Calculated properties

ordered Hf0.5Zr0.5Se1.5S1.5 (No. 6), oxygen substitutional on sulfur (site 3 of 3), 1 in every 12 substituted | PBE+D3(BJ) | unit cell dimension a 5.262 Å | lattice parameter b 3.620 Å | cell length c 9.067 Å | average distance from the dopant site to its 4 nearest neighbors 2.464 Å | relative change in volume per atom -0.370 %
ordered Ga0.5Al0.5N (No. 31), (100) facet, 9.4 Å slab | HSE06@PBE | ionization potential 6.78 eV
Si4Ge3C (P3m1) | PBE | E_f 0.29 eV per atom
alpha-cristobalite silicon dioxide (No. 92), (001) facet, 5.1 Å slab | PBE (remark: doubtful: it includes the strain energy of another functional's geometry) | surface formation energy 2.01 J m-2 [experiment: SiO2 (amorphous): mean surface energy 0.27 J/m² (surface enthalpy)]
ordered In0.75Ga0.25Se0.75S0.25 (No. 8) | PBE+D4 | directionally averaged hole effective mass (harmonic mean) 0.175 m_e
Y3Ga2InN6 (No. 8) | PBEsol | calculated electronic band gap 1.25 eV
In3P2As (No. 119), (100) facet, 8.5 Å slab | PBE | calculated minimum direct energy gap 1.021 eV
Mn3Ir (No. 194), (0001) facet, 5.9 Å slab | r2SCAN (remark: doubtful) | surface formation energy 3.05 J m-2